r2SCAN with HSE06 band edges predicts that oxygen-site chlorine in KBePO4 (potassium beryllium phosphate) (Pna21) (at (0.25, 0.04, 0.23), Wyckoff 4a) (remark: further charges may be stable) has a ZPL position for hole capture by a center of charge -1 of 4.49 eV, a relaxation energy for hole capture in charge state -1 of 1.88 eV, an average phonon energy ⟨ħω⟩ for hole trapping at a defect of charge -1 of 74 meV, a lower-bound Huang-Rhys factor for capture of a hole by the defect with charge -1 of 25.2, a classical barrier for nonradiative hole capture in charge state -1 of 0.91 eV and a luminescence peak if a centre of charge -1 captures a hole radiatively of 2.61 eV.
r2SCAN with HSE06 band edges predicts that a cadmium-on-bismuth antisite defect in BiBrCdS2 (C2/m) has a photoluminescence linewidth at 300 K for recombination of a conduction-band electron with the defect in charge state 0 of 0.49 eV.
r²SCAN gives the (10-10) surface of La3Ga5SnO14 (P321) (ending in O over GaO, from the bulk band edges) an electron affinity of 2.9 eV.
r²SCAN gives a random alloy of CuIn0.367Sc0.633O2 (R-3m) an E_f of -2.1 eV atom⁻¹.
r2SCAN+rVV10 gives the (110) face of AsSr2 (I4/mmm) (terminated by half a plane of Sr over SrAs) a workfunction of 2.1 eV.
r2SCAN with HSE06 band edges predicts that interstitial H in K2Zr(BO3)2 (R-3m) (in the growth that favours it most) has a defect formation energy at mid-gap of 1.70 eV.
HSE gives the (10-10) surface of CaAs2O6 (P-31m) (ending in 2 O over As, from the bulk band edges) an electron affinity of 4.4 eV.
r2SCAN with HSE06 band edges predicts that oxygen-site nitrogen in Al4Ba6O15Sc2 (P2/c) (Wyck. 2e, frac. coords 0 0.72 0.25, defect's lowest-energy growth limit) (remark: further charges may be stable) has a defect formation energy at mid-gap of 1.67 eV.
HSE predicts that Al on Zn's site next to a vacancy of O in InGaZnO4 (P2/m) (an ordered alloy) (remark: shallow levels aren't counted) has a highest stable q of 3 e and a lower limit of the stable charge-state range of 1 e.
r²SCAN predicts that the (010) face of K2Nd(NO3)5·2H2O (Fdd2) (terminated by H (out of KOH) over H, O, KO (out of KOH), N, 2 O, O, O, O, O, N, NdNO, N, O, O, O, O, 2 O, N, KOH, H, O, O, H, KOH and N, from the bulk band edges) (remark: 4f levels left out) has an electron affinity of 2.0 eV.
HSE predicts that the (110) face of AlPtTa (F-43m) (terminated by AlPtTa over AlPtTa, from the bulk band edges) has a valence band maximum below the vacuum level of 5.0 eV.
r2SCAN with HSE06 band edges gives an oxygen interstitial in columbite-type zinc metavanadate (Δμ at the growth limit of lowest defect ΔHf) (remark: further charges may be stable) a defect formation energy ΔHD,q (q = +4, EF = EV) of -0.36 eV, a defect formation energy ΔHD,q (q = +3, EF = EV) of 0.32 eV, a defect formation energy ΔHD,q (q = +2, EF = EV) of 0.81 eV, a defect formation energy ΔHD,q (q = +1, EF = EV) of 1.87 eV and a defect formation energy ΔHD,q (q = 0, EF = EV) of 3.45 eV.
r²SCAN predicts that the (100) face of orthorhombic barium titanate (terminated by half a plane of BaO over TiO2) has a surface energy σ of 1.2 J/m^2.
r2SCAN+rVV10 predicts that the (010) surface of ZnBeTe2 (Pmn21) (ending in ZnTe over BeTe) has an onset of empty surface states below the bulk CB edge of 0.10 eV and an average surface stress (fxx + fyy)/2 (positive in tension) of 0.4 N/m.
HSE predicts that the (010) surface of GeSe2 (Fdd2) (ending in Ge over Se, from the bulk band edges) has an electron affinity of 3.7 eV.
HSE gives Br4LiPu (P2/m) a calculated bandgap in the monolayer limit of 3.43 eV.